DFT results

With RPBE, we obtain for the (114) surface of ErPt5Ga2 (I4/mmm) a ΔE_O (RPBE) of 0.46 eV, an E$_{ads}$ of CO (RPBE) of -1.44 eV and a ΔE_O* − ΔE_CO* from RPBE of 1.90 eV.
Calculations on the LiSr$_7$Ir$_{16}$O$_{48}$ (0001) surface (P31m) with r2SCAN yield a surface energy per unit area of 0.65 J m-2.